First-principles data

formula  space group  method  theoretical band-gap energy [eV]
monoclinic tin hypothiodiphosphate  C2/m, #12  hybrid DFT (HSE06)  1.63
CsLiBaP2O7  P21/c  hybrid DFT (HSE06)  6.71
orthorhombic BiCdInS₄  Imma, #74  hybrid DFT (HSE06)  1.43
orthorhombic RbLa₂AgTe₄  Cmcm, #63  r2SCAN+rVV10  1.24
K4InI5  R-3m  r2SCAN+rVV10  2.94
orthorhombic (NH₄)₂H₂P₂O₆  Pccn, #56  hybrid DFT (HSE06)  6.78
tetragonal LaYV₂O₈  I-4m2, #119  hybrid DFT (HSE06)  4.54
MgRh2Pt  Imma  hybrid DFT (HSE06)  0.00